Computed values

| Crystal | System | Method | Remark | Result |
|---|---|---|---|---|
| H/Si(100)-(2×1) with H-Si-Si-H dimers | etch step F2(g) → F (on a further Si) + F (on a further Si), with the surface's Si-Si parted (the first reaction of F2 near the C-Si dimer bond of (*Si)2(*SiH)CH; C in place of the reacting Si atom), periodic slab with a lateral area of 1.18 nm² | rev-vdW-DF2//r2SCAN+rVV10 | not checked against measurements | product energy minus the sum of the isolated reactant energies -7.43 eV |
| elementary step AlH(CH₃)₂Cl* + Rh(PF₃)₂* → Al(CH₃)₂Cl* + RhH(PF₃)₂* on Al/Rh-terminated RhAl(110) | - | RPBE//rev-vdW-DF2 | this method puts whole depositions too far uphill; a bond is so stretched that an adsorbate may be little more than its pieces | reaction energy E_rxn, non-interacting separate adsorbates 0.20 eV |
| Ge(111), with one Cl on each top Ge atom | etch step (*Ge)3GeCl + Cl(g) → (*Ge)2GeCl2 + *Ge• (Cl• breaking the Ge-Ge back bond), 1.25 nm² cell | HSE06-D3(BJ)//r2SCAN+rVV10 | not checked against measurements; its electronic state is in doubt; other bonds change too; without the halogen atom's spin-orbit coupling | reaction energy with the separated reactants as the zero of energy 0.12 eV |
| reaction SiClI2* → SiClI* + I* on Si-terminated ZrSi2(021) (axes c < a < b) | - | r2SCAN+rVV10//rev-vdW-DF2 | not checked against measurements | reaction energy E_rxn, non-interacting separate adsorbates -1.05 eV |
| reaction Ti(CH3CH(CH3)O)3(NH3)* → Ti(CH3CH(CH3)O)3(NH2)* + H* on N/Ti-terminated TiN(100) | - | r2SCAN+rVV10//rev-vdW-DF2 | this method puts whole depositions too far uphill | reaction energy E_rxn, non-interacting separate adsorbates -1.02 eV |
| acac(ads) + NH₃(ads) → Hacac(ads) + NH₂(ads) on Co(0001) | Hacac: acetylacetone (enol), acac: acetylacetonate | optB88-vdW//rev-vdW-DF2 | not checked against measurements | reaction energy E_rxn, non-interacting separate adsorbates 0.64 eV |
| bare W(110) | reaction TaCl5 → TaCl4* + Cl*, 1.13 nm² cell | RPBE//r2SCAN+rVV10 | not checked against measurements | reaction energy with the products still adsorbed and the surface annealed, referenced to the separated reactants -2.96 eV |
| the reaction Ni(iPr-amd)2* → Ni(iPr-amd)* + iPr-amd* on Ni-terminated δ-Ni2Si(100) (axes b < a < c) | iPr-amd: N,N'-diisopropylacetamidinate | RPBE//rev-vdW-DF2 | this method puts whole depositions too far uphill | reaction energy E_rxn, non-interacting separate adsorbates -1.78 eV |
| elementary step *Al(CH₃)₃ + *MoO₂Cl₂ → *Al(CH₃)₃Cl + *MoO₂Cl on the Mo(110) surface | - | rev-vdW-DF2 | this method puts whole depositions too far uphill; a pose with a barely broken bond is lower | reaction energy E_rxn, non-interacting separate adsorbates 0.82 eV |
| the reaction Ir(EtCp)(chd)* → Ir(cyclo[CH2CHCHCHCHCH])(EtCp)* + H* on Ir(111) | chd: 1,3-cyclohexadiene | rev-vdW-DF2 | this method puts whole depositions too far uphill | reaction energy E_rxn, non-interacting separate adsorbates -2.67 eV |
| RuO(C₆H₆)* → RuO* + C₆H₆* on Ru(10-11) | - | r2SCAN+rVV10//rev-vdW-DF2 | this method puts whole depositions too far uphill | reaction energy E_rxn, non-interacting separate adsorbates -0.44 eV |
| (100)-(2×1) Si₀.₅Ge₀.₅ with one F on each dimer atom | etch step (*Si)2GeF2 + F2(g) → (*Si)GeF3 + *SiF (F2 breaking the Ge-Si back bond; once the site has reacted with 1 F2), bonded neighbors of one Ge in the initial state: F (1.72 Å), F (1.77 Å), Si (2.39 Å), Si (2.40 Å), lateral cell area 1.22 nm² | r2SCAN+rVV10 | not checked against measurements; one random arrangement of the alloy | reaction energy with the separated reactants as the zero of energy -6.64 eV; ΔE_rxn (separated reactants → product, most favourable site found) -6.91 eV |
| the reaction Ir(Cp)* → Ir(cyclo[CCHCHCHCH])* + H* on Si-terminated IrSi(011) (axes b < a < c) | - | RPBE//rev-vdW-DF2 | this method puts whole depositions too far uphill | reaction energy E_rxn, non-interacting separate adsorbates 0.98 eV |
| reaction Al(N(CH3)3)* → Al* + N(CH3)3* on Al-terminated γ-TiAl(110) | - | rev-vdW-DF2 | this method puts whole depositions too far uphill | reaction energy E_rxn, non-interacting separate adsorbates 0.25 eV |
| *CH₃NHCH₂ → *CH₃NHCH + *H on the Al/Co-terminated CoAl(110) facet | - | rev-vdW-DF2 | not checked against measurements | reaction energy E_rxn, non-interacting separate adsorbates -0.35 eV |
| hydroxylated m-ZrO₂(-111) with 4.5 × 10¹⁴ bridging OH/cm² | reaction O-H* + MoO2Cl2 → O-MoO2Cl* + HCl at a full inhibitor layer of aniline (bound by aniline + OH* → C6H6N* + H2O; 2.3 per nm²), less one molecule per cell,, lateral cell area: 1.33 nm² | r2SCAN+rVV10 | not checked against measurements | reaction energy from the separated reactants to the separated products -0.81 eV |